Calculated properties

Task: estimate the DFT-r2SCAN result for a free-standing 0.87 nm diameter [0001] nanowire of TaSi2 (P6222) (27 atoms per repeat, as Ta9Si18) (remark: this method missed its lab check on elements' work functions; partly reconstructed from the ideal cut; magnetic here, unlike the bulk, perhaps spuriously).
Answer: WF 4.42 eV

Task: estimate the result of a mean-field microkinetic model on optB88-vdW//rev-vdW-DF2 (worse than guessing on published processes) for thermal ALD of NiAl on Al-terminated NiAl(100) using Ni(EtCp)2 and AlH(CH₃)₂ dosed in that order (doses: 10 Pa for 2 s then 100 Pa for 10 s, with 5 s purges) (remark: this model missed its lab check; the model has no sink for the precursor's carbon, so any that stays limits growth; saturation is unsure, as dense layers rebuild the surface; the cycles deposit an excess of the co-reactant's metal, with solid Al4C3 favoured; the co-reactant alone keeps depositing its own metal).
Answer: net per-cycle Al growth at 100 °C 100 atoms/nm² and net per-cycle Ni growth at 100 °C 0.075 atoms/nm²

Task: estimate the RPBE//r²SCAN+rVV10 result for the removal of one surface atom as H2O(g) on fluorinated monoclinic HfO2(001), with 7.6 bridging F per nm², after adsorbing 7.6 HF per nm² (1.05 nm² cell) (remark: not checked against measurements; a rebuilt layer, which a real surface needn't reach; an upper bound; the starting surface has a lower form).
Answer: energy of removal at the most favourable site found, using surface ligands where any are needed 0.28 eV

Task: estimate the RPBE on rescaled r²SCAN geometries result for one additional C atom incorporated in an amorphous Al₆₀Ti₄₀ matrix (in one cell, at the most stable site, with nearby atoms Al 2.04, Ti 2.06, Ti 2.06, Al 2.08, Ti 2.19, Ti 2.23 Å away, without zero-point energy) (remark: not checked against measurements; a learned potential made the glass).
Answer: dissolution energy at the most stable site, per atom, with diamond as reference -1.13 eV

Task: estimate the r²SCAN+rVV10 result for a surface W atom (bonded to 10 W, and to Si of the adsorbate; level with the adsorbate-free surface's top heavy atom) beside reacted SiH2 (split into Si (on W) and 2 × H (on W)) on W(110) (clean surface) (adsorbate coverage of 0.88 per nm²) (remark: other products may be lower).
Answer: shortest W–W bond 2.67 angstrom, largest bond length d(W–W) 3.32 angstrom and tungsten–silicon bond distance to the adsorbate 2.43 angstrom

Q: What does HSE06-D3(BJ)//r²SCAN+rVV10 with a ωB97M-V cluster correction give for the etch step (*N)2SiF2 + Cl(g) → (*N)SiClF2 + *N• (Cl• breaking the Si-N back bond, from the Si side; once the site has reacted with 1 HF; the site also has a dative bond to *NH2) on β-Si₃N₄(0001) (θ_F = 6.0 nm⁻², θ_NH = 6.0 nm⁻²) (1.50 nm² surface cell) (remark: not checked against measurements; the gas has taken charge in one state, which semilocal DFT tends to put too low; without the halogen atom's spin-orbit coupling)?
A: The E_ads of the reactant prior to reaction (more negative = stronger binding) is 0.04 eV.

Task: estimate the r²SCAN+rVV10 result for Nd-doped polar orthorhombic HfO₂ (Pca2₁) with Nd on 6.25% of cation sites and charge-compensating vacancies on 1.56% of O sites (single-domain (001) epitaxial film at 0% in-plane biaxial strain, single Hf₃₀Nd₂O₆₃ SQS, 1 ∥ long axis, 3 ∥ polarization defined relative to the fluorite phase) (remark: not checked against measurements).
Answer: piezoelectric stress constant e33 -1.49 C m⁻², piezoelectric stress constant e31 -1.54 C m⁻², piezoelectric stress constant e32 -1.51 C m⁻², piezoelectric stress constant e15 -0.25 C m⁻² and piezoelectric stress constant e24 0.59 C m⁻²

Q: What does PBEsol on HSE06 geometries give for an interstitial Co atom in corundum (alumina) (charge +1, spin 1, about S6 symmetry, nucleus: O with 4 Al at 1.88 to 2.03 Å and 1 Co at 2.05 Å, 2.05 Å from the atom with the most spin, mean of 6 alike)?
A: The ¹⁷O isotropic hyperfine coupling constant is -20.5 MHz, the anisotropic part b of the ¹⁷O hyperfine interaction (A∥ = a_iso + 2b) is -4.70 MHz, the ¹⁷O quadrupole coupling constant is 1.68 MHz and the Voronoi spin population of the atom is 0.042 electrons.

Q: What does r²SCAN+rVV10 give for a coherent, periodic multilayer of rock-salt-type MgO and BeO with layers parallel to (001) (2 and 1 cation planes in turn, stress-free, space group Cm) (remark: not checked against measurements; the rock-salt cell is probably only metastable; functionals give different forms of the rock-salt cell)?
A: The oxygen character of the valence-band-edge states is 0.96, the fractional contribution of oxygen to the conduction band edge is 0.52, the fractional contribution of magnesium to the conduction band edge is 0.27 and the fractional contribution of beryllium to the conduction band edge is 0.21.

Q: What does DFT-r2SCAN give for F-43m AlSb with [Ge_Sb] = 1.1×10²¹ cm⁻³ (6.25% of Sb sites) (periodically arranged neutral impurities, cell dimensions from r2SCAN+rVV10 for the undoped crystal, no spin-orbit interaction) (remark: not checked against measurements)?
A: The band velocity at the Fermi surface normalized to the undoped band's (corrected for the dopant array's band folding) is 1, the spectral weight of the unfolded band at the Fermi surface is 93 %, the Ge contribution to the band at the Fermi level is 7.6 % and the fraction of the band on the replaced host atom prior to doping, at the Fermi surface is 5.4 %.

Q: What does DFT-HSE06 give for interstitial hydrogen in amorphous indium niobium oxide (In:Nb = 5:1) (mean over 6 sites with 3 In around the hydroxyl's O) (remark: a learned potential made the glass; not checked against measurements)?
A: The lowest single-hop barrier for proton transfer to another O, charge +1 is 0.70 eV.

Q: What does one-shot HSE06 on r²SCAN+rVV10 orbitals and geometries give for a free-standing (-111) film of 6 cation layers cut from monoclinic (P21/c) Hf0.5Zr0.5O2 (Hf and Zr in alternate planes, 2×1 cell, bare, doped with 2 Y for Hf and 1 O vacancy per 88 Å² cell, dopants in the middle layers) (remark: not checked against measurements; the k-mesh can miss a band edge)?
A: The ionisation energy on the higher-vacuum-level side is 7.63 eV, the depth of the valence band maximum below the lower of the two surface vacuum levels is 7.47 eV, the electron affinity (E_vac − E_C), higher-E_vac face is 2.70 eV, the lower-vacuum-level-side electron affinity is 2.53 eV and the calculated band gap E_g (counting any surface states) is 4.93 eV.

Task: estimate the LAK on r²SCAN geometries result for MgZnO₂ (Pmc21) with Si replacing 6.25% of the Mg atoms, i.e. 1.3×10²¹ Si atoms per cm³ (ordered alloy phase, periodic dopants in the neutral charge state, undoped r2SCAN lattice vectors, spin-orbit effects omitted) (remark: the same calculation in HSE06 missed its lab check).
Answer: Burstein–Moss shift ΔE_BM (undoped host, rigid bands, same electron concentration) 1.577 eV, m*_opt (undoped host, rigid bands, same electron concentration) 0.596 m₀ and unscreened plasma frequency ħω_p (rigid-band model of the undoped host, same electron density) 2.47 eV

Task: estimate the r²SCAN + Kubo-Greenwood on PBEsol geometries result for randomly distributed substitutional Mo on Ta sites in cubic tantalum carbide (#225) (mean over directions with stationary atoms, defect-to-lattice-site ratio 12.0:100, or 24% of the tantalum positions).
Answer: residual resistivity ρ_0 74.0 μΩ·cm and ρ_res/c (c = defect concentration) 6.2 μΩ cm per % of sites

Q: What does ωB97M-V/SMD//B3LYP-D4 give for the first intermediate in the aqueous cleavage of the In-O bond of In(OH)2(H2O)-OIn(OH)2(H2O) (a cluster model of In2O3) by HF2⁻ with NH4⁺ (3 further explicit waters, etchant at 1 mol/L, its parts already together, a path on which the metal first binds the new group; at this point: with the bond whole and a new group other than water on the metal)?
A: The Wiberg bond index of the In–O bond to the leaving group is 0.41, the intrinsic atomic orbital partial charge on the central indium atom is 1.58 e, the leaving O atom charge (IAO) is -0.91 e and the Wiberg bond index of the newly formed In–F bond is 0.36.

Q: What does rev-vdW-DF2 give for Zr replacing one Ni atom at a depth of 3.8 Å in Ni-terminated δ-Ni₂Si(100) (unit cell with b < a < c) (remark: a whole plane shifted sideways, so it may depend on the slab's size)?
A: The height h of Zr above the top atoms of the bare surface is -3.37 angstrom, the off-centre displacement of the zirconium atom is 0.41 angstrom, the Zr–Si nearest-neighbour distance is 2.57 angstrom, the Zr–Ni nearest-neighbour distance is 2.62 angstrom, the net charge on zirconium (Bader partitioning) is 1.34 e and the largest atomic displacement in the host lattice is 0.63 angstrom.

Q: What does rev-vdW-DF2 give for the surface step (CH₃)₃CNH₂* + O* → (CH₃)₃CNH* + OH* on an Mo(110) slab carrying 10.7 preadsorbed O atoms per nm² (surface cell area 1.12 nm²) (remark: this method missed its lab check on clean surfaces' barriers; the layer has a lower arrangement that the search missed; the layer rearranges into a higher form than its reference, and a lower one may exist)?
A: The E_a relative to separately adsorbed reactants is 1.19 eV and the coverage-induced shift of the transition-state energy from its clean-surface value, both relative to the gas phase is 0.64 eV.

Q: What does r²SCAN-D4/SMD//B3LYP-D4 with 12 explicit outer waters give for the loss of H⁺ from [Pd(CH₃N₅)(OH)(H₂O)₂]⁺ to give [Pd(CH₂N₅)(OH)(H₂O)₂] in water (ligand, in any protonation state: 5-aminotetrazolate) (remark: the same calculation in ωB97M-V/SMD missed its lab check; the method's mean absolute error on like measurements is 2.6 log units)?
A: The acid dissociation constant (pKa) at 25 °C is 4.2.

Task: estimate the DFT-r2SCAN result for an interstitial Ni atom in monoclinic tungsten trioxide (#14) (remark: this charge state isn't settled).
Answer: QTAIM charge of the Ni atom with the defect in the +4 charge state 1.55 e, QTAIM charge of the Ni atom with the defect in the +3 charge state 1.40 e, QTAIM charge of the Ni atom with the defect in the +2 charge state 1.35 e and QTAIM charge of the Ni atom with the defect in the 0 charge state 1.32 e

Task: estimate the r²SCAN-D4//ωB97X-D3(BJ) result for the reaction of InCl₃ with Si₂Cl₆ to form In(SiCl₃)Cl₂ and SiCl₄ in the gas phase (remark: not checked against measurements).
Answer: enthalpy change of the reaction at 298 K -22.3 kJ mol⁻¹

Q: What does HISS give for an O vacancy plus added NH near the interface between amorphous Al₂O₃ and the amorphous InGaZnO₄ beneath it (d_int = 0.6 Å (in a-Al₂O₃, from interface #1)) (remark: one site in one model; a lower structure may be missing; the passivant doesn't stay bonded at the defect; its depth differs with its charge; not checked against measurements)?
A: The binding energy of NH relative to the free radical (Fermi energy at the centre of the band gap of amorphous InGaZnO₄, positive if favourable) is 0.80 eV and the E_b(NH) (free-radical reference, E_F = E_CBM of a-InGaZnO₄, positive if bound) is 4.36 eV.

Q: What does PBEsol on r²SCAN+rVV10 geometries give for a shorted capacitor of wurtzite Ga0.67Sc0.33N (0001) between Ta-ended TaC(111) electrodes (8 cation planes thick, ordered alloy with zigzag chains of the rarer cation, rock-salt TaC strained to fit the film, abrupt single-domain model) (remark: the same calculation in HSE06 missed its lab check; a band edge may be pinned at the Fermi level)?
A: The electron Schottky barrier height with polarization pointing away from the interface is 1.03 eV, the φ_Bn at the interface where P points from the film into the electrode is 0.26 eV, the hole barrier Φ_h at the interface with negative bound polarization charge is 1.99 eV and the hole barrier Φ_h at the interface with positive bound polarization charge is 2.76 eV.

Q: What does r²SCAN+rVV10 give for the band of the symmetric Ir-O stretch of O bonded to C and Ir (mixed with the C-C stretch of CH3 bonded to C; one mode per cell) at the reacting site after the step Si-H* + Ir(acac)3 → Si-Ir(acac)2* + Hacac on Si(100)-(2×1), with one H on each dimer atom (1.2 nm² cell) (remark: the product may have lower forms)?
A: The harmonic vibrational frequency is 483 cm^-1 and the harmonic wavenumber after deuteration (H → D) is 460 cm^-1.

Task: estimate the r²SCAN+rVV10 result for the band of the bend of OH bonded to Si (one mode per cell) at the reacting site after the step O-H* + Hf(OEt)4 → O-Hf(OEt)3* + EtOH on OH-terminated α-cristobalite SiO₂(101) with 4.9 single Si-OH groups per nm² (cell area 1.6 nm²) (remark: such values missed their lab check in r2SCAN+rVV10; the product may have lower forms).
Answer: harmonic vibrational frequency 1142 cm^-1 and harmonic wavenumber after deuteration (H → D) 838 cm^-1

Task: estimate the r²SCAN + harmonic transition-state theory result for an N dangling bond (backed by two Si) near the interface of Si3N4 on the polar faces of Al0.25Ga0.75N (4.8 Å into the amorphous Si3N4 from interface 2, the N face, (000-1), of Al0.25Ga0.75N against Si3N4, total charge 0, reaction: N-H + H′2 → N-H′ + HH′) (remark: one path at one site in one model; more than one step, with one saddle converged; HSE06 and r2SCAN have different tops; only H's modes are counted; no tunnelling; not checked against measurements).
Answer: hydrogen/deuterium rate ratio of the forward reaction at 125 °C 3.9, hydrogen/deuterium rate ratio of the forward reaction at 400 °C 2.9, KIE (k_H/k_D) of the reverse reaction at 125 °C 3.9 and KIE (k_H/k_D) of the reverse reaction at 400 °C 2.9

Task: estimate the DFT-r2SCAN result for an O atom (bonded to 3 In and 1 Zn; 3.01 Å from the defect) at an O vacancy holding two H (charge 0; as two H on metals; the missing O was bonded to 2 In and 1 Zn; nearest metals Zn at 2.0 Å, In at 2.2 Å, In at 2.5 Å, Zn at 2.7 Å and In at 3.5 Å) in amorphous In-Zn oxide (In:Zn = 5:1) (remark: such values missed their lab check; a learned potential made the glass; includes a lasting rearrangement of the glass).
Answer: NQCC C_Q for ¹⁷O 3.77 MHz and electric field gradient asymmetry parameter 0.35

Q: What does r²SCAN ΔSCF on r²SCAN+rVV10 geometries give for a Cl atom (bonded to Si, and to Cu of the surface) of intact adsorbed SiMe3Cl on Cu(100) (clean surface) (adsorbate coverage of 0.99 per nm²) (remark: its lab check passed, but had no case like this)?
A: The BE(Cl 2p3/2) relative to the Fermi edge with single-line experimental calibration is 199.94 eV.

Task: estimate the DFT-r2SCAN result for an O atom (bonded to 2 In and 2 Zn at 2.00 to 2.21 Å) in amorphous In-Zn oxide (In:Zn = 1:1) (defect-free, quenched sample 7) (remark: such values missed their lab check; a learned potential made the glass).
Answer: NQCC C_Q for ¹⁷O 3.75 MHz and electric field gradient asymmetry parameter 0.34

Task: estimate the harmonic transition-state theory on RPBE//rev-vdW-DF2 result for bond cleavage in adsorbed SiHBr yielding SiBr* + H* on the Mo/Si termination of tetragonal MoSi₂(110) (remark: only an estimate, as no saddle converged).
Answer: log10(k_1/s⁻¹), forward step, T = 200 °C 6.0, log10(k_1/s⁻¹), forward step, T = 300 °C 7.3, log10(k_1/s⁻¹), forward step, T = 400 °C 8.1 and log10 k_b (s⁻¹ per site, unit coverages) at 300 °C 8.2

Q: What does HSE06 on r²SCAN geometries give for heavily doped InGaZnO₄ (R3m) in which 1.4×10²¹ tellurium atoms per cm³ replace 11.1% of the gallium atoms (layered Ga/Zn ordering, periodically repeated neutral impurities of C_s symmetry, r2SCAN lattice of the pure host crystal, spin-orbit coupling not included) (remark: not checked against measurements; another form is close in energy, and other methods may prefer it)?
A: The mean energy of the majority-spin Te p level in the conduction band (above the valence band edge) is 5.71 eV, the bottom of the majority-spin Te p level in the conduction band (above the valence band edge) is 5.69 eV, the top of the majority-spin Te p level in the conduction band (above the valence band edge) is 5.73 eV, the filling of the majority-spin Te p level in the conduction band is 0.0 % and the share on Te of the majority-spin Te p level in the conduction band is 40 %.

Task: estimate the r²SCAN on HSE06 geometries result for Cr on La's site in hexagonal La2O3 (P-3m1) (charge -1, spin 2, about C1 symmetry, nucleus: O with 1 Cr at 2.11 Å and 5 La at 2.67 to 2.97 Å, 2.11 Å from the atom with the most spin) (remark: in a test radical the isotropic part was over 25% off the all-electron value).
Answer: ¹⁷O isotropic hyperfine coupling constant -0.60 MHz and anisotropic part b of the ¹⁷O hyperfine interaction (A∥ = a_iso + 2b) 1.47 MHz

Q: What does r²SCAN+rVV10 give for a single Os adatom on Pt(111) (remark: this method missed its lab check on barriers)?
A: The adatom migration barrier for hopping in the most favorable direction is 0.359 eV.